DFT results

hybrid DFT (HSE06) run on cubic In2O3, mercury at the indium position, charge 0, spin 1/2, on the In site with 6 O at a mean 2.19 Å, about C2 symmetry, nucleus: In with 6 O at 2.11 to 2.22 Å, 4.17 Å from the atom with the most spin, mean of 2 alike finished: quadrupolar coupling constant C_Q of ¹¹⁵In = 158 MHz, EFG asymmetry parameter η = 0.62, Voronoi spin population of the atom = -0.001 electrons, site-projected net spin of s character (PAW sphere) = -0.001 electrons, N_p↑ − N_p↓ in the atom's PAW sphere = -0.001 electrons